DFT results

TiSi2-type titanium digermanide(010) slab, 8.7 Å thick film by GGA-PBE -> mean distance to the nearest neighbour 2.610 Å, distance between the film's outermost nuclei 7.591 Å, shortest distance between two atoms 2.571 Å
silver carbonate (Ag2CO3) (space group No. 11), (001) surface plane, 15.0 Å thick film by GGA-PBE -> mean distance to the nearest neighbour 1.589 Å, distance between the film's outermost nuclei 13.86 Å, shortest distance between two atoms 1.287 Å
In2AsBi (space group No. 99), isolated sheet, 2-layer-thick film by r2SCAN+D3(BJ) -> mean distance to the nearest neighbour 2.853 Å, height between the outermost atoms 8.816 Å, mean spacing of the layers 5.255 Å
SnGe2S2Se3Te, sheet by GGA-PBE -> mean distance to the nearest neighbour 2.571 Å, height between the outermost atoms 3.411 Å, lattice constant a 3.644 Å, lattice constant b 19.41 Å, mean distance from Sn to its 6 nearest neighbours 2.651 Å, mean distance from Ge to its 6 nearest neighbours 2.627 Å
L11 PtCu(11-20) slab, 6.8 Å thick film by GGA-PBE -> mean distance to the nearest neighbour 2.593 Å, distance between the film's outermost nuclei 5.265 Å, shortest distance between two atoms 2.573 Å
clausthalite (lead selenide), (110) surface plane, 6.6 Å thick film by r²SCAN -> mean distance to the nearest neighbour 3.011 Å, distance between the film's outermost nuclei 4.176 Å, shortest distance between two atoms 3.000 Å
ZrSnS2Se2 (space group No. 10), isolated sheet, 3-layer-thick film by PBE+D3(BJ) -> mean distance to the nearest neighbour 2.613 Å, height between the outermost atoms 15.04 Å, mean spacing of the layers 5.901 Å
PbS, (001) film, about 15 Å thick, with Zn for the outermost Pb by LDA -> mean distance to the nearest neighbour 2.580 Å, height between the outermost atoms 11.44 Å, distance from a replaced site to the nearest atom of the rest of the film 2.301 Å
TiSn3S7Se (space group No. 8), isolated sheet, 1 ML by r2SCAN+D3(BJ) -> mean distance to the nearest neighbour 2.499 Å, height between the outermost atoms 3.037 Å, lattice constant a 7.271 Å, lattice constant b 12.61 Å
MnRh, (110)-oriented film, roughly 8 Å in thickness, outermost Mn sites occupied by Ti by GGA-PBEsol -> mean distance to the nearest neighbour 2.569 Å, height between the outermost atoms 6.583 Å, distance from a replaced site to the nearest atom of the rest of the film 2.595 Å
L12 MnNi3 (space group Pm-3m), (111) surface, 8.2 Å film by GGA-PBE -> mean distance to the nearest neighbour 2.485 Å, distance between the film's outermost nuclei 6.313 Å, shortest distance between two atoms 2.477 Å
InGaSbAs(11-20) slab (space group No. 156), 4.3 Å thick film by GGA-PBEsol -> mean distance to the nearest neighbour 2.516 Å, distance between the film's outermost nuclei 3.149 Å, shortest distance between two atoms 2.420 Å